First-principles data

Formula, Symmetry, Functional, Average volume per atom [Å³ per atom]
TiCoNi2Sb4, P3m1, r2SCAN+rVV10, 18.4